Computed values

TaB2 (space group P6/mmm), interstitial O, most stable site, O next to 2 B
functional: r2SCAN
remark: the real crystal is probably full of vacancies, unlike this ideal one
nearest O–B separation: 1.43 Å
O offset from the nearest ideal B position: 1.12 Å